Simulation summary

Crystal, Symmetry, Case, Theory, Remark, Result
tetragonal CuAgPSe4, "I-4, No. 82", -, r²SCAN+rVV10, -, F_vib(50 K) 28 meV/atom; F_vib(100 K) 22 meV/atom; F_vib(200 K) -3 meV/atom; F_vib(298 K) -39 meV/atom; F_vib(600 K) -192 meV/atom; F_vib(1000 K) -453 meV/atom
cubic Cu7LaO12, "Im-3, No. 204", -, DFT-r2SCAN, -, maximum phonon wavenumber 609 1/cm; first moment of the normalized phonon density of states 365 1/cm; θ_D (from mean phonon frequency) 700 K; width of the largest phonon bandgap 24 1/cm; ZPE 67.8 meV/atom; mass-specific isochoric heat capacity at 298 K 0.490 J/g·K
orthorhombic Tb2BaS4, "Pnma, No. 62", at 300 K, r²SCAN+rVV10, -, 100 × F_cubic/F_harmonic at classical thermal displacements 18; percentage share of four-phonon interactions in the scattering of heat-conducting phonons 4; 100 × κ_C/(κ_P + κ_C) 5
NiFeS4, P21/c, at 300 K, DFT-r2SCAN, -, κ_L ∥ a (within one 100 nm grain) 11 W/m-K; intragrain lattice thermal conductivity along b for a grain size of 100 nm 11 W/m-K; intragrain lattice thermal conductivity along c for a grain size of 100 nm 11 W/m-K
BaLaAuSeS2, Cmcm, electrons, r²SCAN + SOC, -, Seebeck coefficient S at T = 900 K and doping concentration 1e+18 cm⁻³ -687 μV K⁻¹; Seebeck coefficient S at T = 900 K and doping concentration 1e+19 cm⁻³ -489 μV K⁻¹; Seebeck coefficient S at T = 900 K and doping concentration 1e+20 cm⁻³ -292 μV K⁻¹; Seebeck coefficient S at T = 900 K and doping concentration 1e+21 cm⁻³ -110 μV K⁻¹
orthorhombic ZnY2S4, "Pnma, No. 62", holes, r²SCAN + SOC, -, Seebeck coefficient S at room temperature and doping concentration 1e+18 cm⁻³ 504 μV K⁻¹; Seebeck coefficient S at room temperature and doping concentration 1e+19 cm⁻³ 312 μV K⁻¹; Seebeck coefficient S at room temperature and doping concentration 1e+20 cm⁻³ 154 μV K⁻¹; Seebeck coefficient S at room temperature and doping concentration 1e+21 cm⁻³ 45 μV K⁻¹
AgSbTe2, R-3m, holes, r²SCAN + SOC, "The undoped crystal's own electrons and holes change the coefficient by 10 μV/K or more up to 10²¹ per cm³ at 300 K, up to 10²¹ at 600 K and up to 10²¹ at 900 K, and the second set's often at heavier doping and lower temperature too. Those values hang on the overlap, and on giving electrons and holes the same relaxation time. r2SCAN can close a real gap. HSE06 gives these bands no gap", peak τ-scaled power factor σS²/τ at room temperature 10 ×10¹⁰ W/(m K² s); peak τ-scaled power factor σS²/τ at 600 K 25 ×10¹⁰ W/(m K² s); peak τ-scaled power factor σS²/τ at 900 K 32 ×10¹⁰ W/(m K² s)
triclinic AlGaZnTe3Se, "P1, No. 1", -, r²SCAN and r²SCAN+rVV10, -, largest ω_LO among the polar modes 356 1/cm